DFT results

r²SCAN gives Ni₂AgIn [P-3m1] a D(E) averaged from about 0.4 eV below to about 0.4 eV above EF of 0.826 states/eV per atom.
rMS-RPBEl predicts that HfZr₄Al [Amm2] has an average volume per atom of 21.9 Å³ per atom.
BEEF-vdW gives Cu₂GeSTe₂ [Cm] a D(E) averaged from about 0.4 eV below to about 0.4 eV above EF of 0.318 states/eV per atom.
HSE06 predicts that Fe2Ni10AsP [I4/mmm] (remark: doubtful: it includes the strain energy of another functional's geometry) has a ΔEf of -0.26 eV/atom.
HSE06 gives Co₂Ge (001) [P4/nmm] (slab thickness = 11.7 Å) a D(E) averaged from about 0.2 eV below to about 0.2 eV above EF of 0.282 states/eV per atom, a spin polarization ratio near the Fermi energy of -7.37 % and a maximum local spin moment of 2.126 μ_B.
MGGAC gives a film with its surfaces parallel to the (100) planes of AuAg₄In (~13 Å thick, indexed on the ordered crystal's axes) a WF of 4.17 eV.
GGA-PBEsol predicts that Ag4Pd2InSb [Immm] (remark: doubtful: the cell and its end members may not have kept one structure) has a ΔE_mix vs. I4/mmm Ag₆InSb and I4/mmm Pd₆InSb of -32.80 meV atom⁻¹.
r²SCAN predicts that BaRhGe₃ (100) [I4mm] (slab thickness = 11.3 Å) has a surface formation energy of 0.82 J m⁻².
r²SCAN+SOC predicts that YPt₂Cu [I4/mmm] has a ΔEf of -0.77 eV/atom.
HSE06 predicts that Y₆P₅As (010) [C2/m] (slab thickness = 6.0 Å) (remark: doubtful: it includes the strain energy of another functional's geometry) has a surface formation energy of 1.74 J m⁻².
HSE06 gives gallium-site silicon (site 6 of 7) in Ga₇P₆As [R3m] (on 1 of 21 sublattice sites) (remark: doubtful: it includes the strain energy of another functional's geometry) a substitution energy of 1.95 eV.
HSE06 predicts that niobium-site indium in fergusonite LuNbO₄ (on 1 of 4 sublattice sites) has a calculated largest energy gap near the Fermi level of 3.554 eV, a calculated highest occupied to lowest unoccupied eigenvalue gap of 1.347 eV, a net magnetic moment of the simulation cell (spin only) of 2 μ_B and a maximum local spin moment of 0.578 μ_B.